Calculated properties

When β-PbO (space group Pbcm) (+3.6% biaxial strain in the (100) plane) is calculated with revTPSS, the calculated electronic band gap is 2.04 eV. In the lab, unstrained PbO (massicot, Pbcm) shows a band gap of 2.8 eV. We ran hybrid DFT (HSE06) on AuMnS₂ (space group No. 13) and found that its max. atomic spin moment ms is 2.134 μ_B. We ran hybrid DFT (HSE06) on CdCN₂ (space group No. 166) ((0001) in-plane biaxial strain of -0.8%) (remark: doubtful) and found that its harmonic average of the effective mass of holes over crystal directions is 0.689 m_e. We ran DFT (PBEsol) on Rb₂CsNbO₄ (space group No. 39) (remark: doubtful) and found that its harmonic average of the effective mass of holes over crystal directions is 2.951 m_e.